Simulation summary

| compound | space group | case | lab value | method | remark | calculated VBM–CBM gap [eV] |
|---|---|---|---|---|---|---|
| MgPb₃SnTe₅ | R3̄m | R3m order with 14% unlike pairs | - | HSE06 | - | 0.78 |
| Bi₂MgO₆ | P3̄1m | - | Bi2MgO6 (P42/mnm): optical gap = 1.61 eV (diffuse reflectance) | HSE06 | doubtful: two programs disagree under PBEsol | 2.07 |
| CoSiZr | Pnma | - | - | r2SCAN | - | 0.00 |
| B₄NbTa | Immm | - | - | HSEsol+SOC | - | 0.00 |
| Al₂LaLuO₆ | P4/mmm | at 6 GPa | - | SCAN0 | - | 5.79 |
| Rb₂SnTe₄Zn | I4̄2m | -0.5% uniaxial strain along [001] | - | PBEsol | - | 0.63 |
| HgMg₃Se₄ | Pmm2 | on the lattice of Cd3HgSe4 | - | HSE06 | - | 2.05 |
| AlAs₂In₃Sb₂ | P4̄m2 | on the lattice of In3AlP2Sb2 | - | PBEsol | - | 0.18 |
| Cu₂O₃SeV | Cm | - | - | OFR2 | - | 0.00 |
| Co₂NiRh | Pmm2 | - | - | PBEsol | - | 0.00 |
| NbRb₃SeTe₃ | R3m | - | - | DD-PBE0 | - | 2.34 |
| PbZrO₃ (lead zirconium oxide) | Amm2 | - | - | RS-DDH+SOC | - | 3.70 |
| SrHfS₃ (strontium hafnium sulfide) | R3̄ | - | - | TASK | - | 3.52 |
| BiLa₂N | P4/nmm | - | - | rev-vdW-DF2 | - | 0.00 |
| C₅H₉NO₃S | P1 | - | - | LC-ωPBE | - | 11.44 |
| Pd₃Sn | P6₃/mmc | - | - | r2SCAN | - | 0.00 |
| Cs₂K₂PSb₃Zn₄ | Cm | - | - | HSE12 | - | 1.03 |
| Se₄Te₂V₂Zr | P3m1 | no spin | - | HSE06 | - | 0.00 |
| Ag₂S₃Si | Cc | - | - | B1WC | - | 2.39 |
| rhombohedral lanthanum oxyfluoride | R3̄m | - | - | DD-r2SCANH | - | 7.01 |
| MgZrO₃ (magnesium zirconate) | P4mm | on the lattice of MgTiO3 | - | HSE06 | - | 3.36 |
| AuW₃ | Pm3̄n | -1.6% uniaxial strain along [111] | - | rev-vdW-DF2 | - | 0.00 |
| TaWS2Se2 | - | sheet | - | LDA | - | 0.00 |
| Rb2LiAsF6 | Fm-3m | -3.6% uniaxial strain along [001] | - | M06-SX | - | 6.58 |
| BiBr₆CaCs | P3̄1m | - | - | r2SCAN0 | - | 2.76 |
| Cu₂O₃S | P2₁/c | +1.6% biaxial strain in the (010) plane, other dimensions held | - | HSE06 | - | 3.43 |
| Co₄IrTa | F4̄3m | - | - | r2SCAN | - | 0.00 |
| Ba₂Br₂MgS₂ | I4/mmm | +3.6% biaxial strain in the (001) plane | - | LDA | - | 2.62 |
| Hf₂S₃Te | C2/m | +2% uniaxial strain along [010] | - | LDA | doubtful: the gap is so narrow that the bands may be crossed or inverted | 0.04 |
| Fe₃Mn₁₃ | Amm2 | +2.4% biaxial strain in the (100) plane | - | HSE12 | - | 0.00 |
| CuP₂Zr | P4/nmm | at 6 GPa | - | mBEEF | - | 0.00 |
| SSe₂TeW₂ | P3m1 | +0.8% biaxial strain in the (0001) plane | - | HSEsol | - | 0.92 |